Calculated properties

With WC, we obtain for Au2ZnSnS4 [I-42m] an average volume per atom of 22.6 A^3/atom.
With Stillinger-Weber (force field), we obtain for ordered Hg0.5Zn0.5S [P3m1] (-0.8% biaxial strain in the (0001) plane) an average volume per atom of 22.1 A^3/atom.